formula & functional & remark & result \\
\hline
amorphous 81In$_2$O$_3$·19Ga$_2$O$_3$ & r²SCAN+rVV10 & a learned potential made the glass & ion-clamped dielectric constant 4.39; zero-frequency dielectric constant 18.7 \\
amorphous Si$_{0.82}$Y$_{0.18}$O$_{0.975}$N$_{0.623}$ & r²SCAN+rVV10 & a learned potential made the glass; this method failed its lab check; its conductivities tend to be low & AF thermal conductivity at 100 K 0.399 W m⁻¹ K⁻¹; AF thermal conductivity at 150 K 0.586 W m⁻¹ K⁻¹; AF thermal conductivity at 200 K 0.723 W m⁻¹ K⁻¹; AF thermal conductivity at 250 K 0.826 W m⁻¹ K⁻¹; AF thermal conductivity at 400 K 1.01 W m⁻¹ K⁻¹; AF thermal conductivity at 500 K 1.08 W m⁻¹ K⁻¹ \\
amorphous 62.9SnO$_2$·14.3Ga$_2$O$_3$·22.9SiO$_2$ & r²SCAN+rVV10 & a learned potential made the glass & harmonic lattice specific heat C$_V$ at 500 K 0.525 J/g·K; harmonic lattice specific heat C$_V$ at 600 K 0.546 J/g·K \\
amorphous Ge$_{22}$As$_{14}$Te$_{11}$Se$_{53}$ & r²SCAN+rVV10 & a learned potential made the glass; this method failed its lab check; its conductivities tend to be low & κ at 300 K in the Allen-Feldman model 0.139 W m⁻¹ K⁻¹; heat diffusivity at 300 K 0.110 mm²/s \\
amorphous Ge25Se63Te12 & r²SCAN+rVV10 & a learned potential made the glass; this method failed its lab check; its conductivities tend to be low & κ at 300 K in the Allen-Feldman model 0.135 W m⁻¹ K⁻¹; heat diffusivity at 300 K 0.109 mm²/s \\
amorphous Sb$_{33}$Te$_{35}$Se$_{32}$ & r²SCAN+rVV10 & a learned potential made the glass & ρ 5.58 g/cm³ \\
amorphous Ge$_{25}$Si$_{32}$Se$_{43}$ & r²SCAN+rVV10 & a learned potential made the glass & ρ 3.90 g/cm³ \\
amorphous Si85Al15 oxynitride with 50% N & r²SCAN+rVV10 & a learned potential made the glass; this method failed its lab check; its conductivities tend to be low & AF thermal conductivity at 600 K 1.50 W m⁻¹ K⁻¹ \\
amorphous Ge$_{20}$As$_{40}$Se$_{40}$ & r²SCAN+rVV10 & a learned potential made the glass; its conductivities tend to be high & Cahill minimum lattice thermal conductivity at 300 K 0.32 W m⁻¹ K⁻¹; κ$_{min}$ (Cahill-Pohl, high-T limit) 0.33 W m⁻¹ K⁻¹; longitudinal sound velocity v$_l$ 2.61 km/s; transverse elastic wave velocity 1.43 km/s \\
amorphous SiO$_{0.494}$N$_{1.004}$ & r²SCAN+rVV10 & a learned potential made the glass & harmonic lattice specific heat C$_V$ at 100 K 0.180 J/g·K; harmonic lattice specific heat C$_V$ at 150 K 0.331 J/g·K; harmonic lattice specific heat C$_V$ at 200 K 0.470 J/g·K; harmonic lattice specific heat C$_V$ at 250 K 0.592 J/g·K; harmonic lattice specific heat C$_V$ at 300 K 0.695 J/g·K; harmonic lattice specific heat C$_V$ at 400 K 0.853 J/g·K \\
amorphous Si$_{74}$N$_{26}$ (2.586 g/cc) & r²SCAN+rVV10 & a learned potential made the glass; this method failed its lab check; its conductivities tend to be low & AF thermal conductivity at 600 K 0.926 W m⁻¹ K⁻¹ \\
amorphous Ge$_{18}$Se$_{82}$ & r²SCAN+rVV10 & a learned potential made the glass; this method failed its lab check; its conductivities tend to be low & AF thermal conductivity at 100 K 0.120 W m⁻¹ K⁻¹; AF thermal conductivity at 150 K 0.127 W m⁻¹ K⁻¹; AF thermal conductivity at 200 K 0.130 W m⁻¹ K⁻¹; AF thermal conductivity at 250 K 0.132 W m⁻¹ K⁻¹; AF thermal conductivity at 400 K 0.133 W m⁻¹ K⁻¹; AF thermal conductivity at 500 K 0.134 W m⁻¹ K⁻¹ \\